Calculated properties

When a defect pair of Hf-site Sc and O-site S in baddeleyite-type hafnium dioxide (charge -1, on the O site with 3 Hf at 2.04 to 2.14 Å, atom: Hf with 6 O at 2.10 to 2.20 Å and 1 S at 2.37 Å, 2.4 Å from the defect) is calculated with HSE06 ΔSCF on r2SCAN geometries (remark: such values missed their lab check, which had only other elements; the frozen core may make Hf's shifts 10 to 20% too large), the binding-energy shift of the Hf 4f photoemission peak from its position in the defect-free material is -0.45 eV.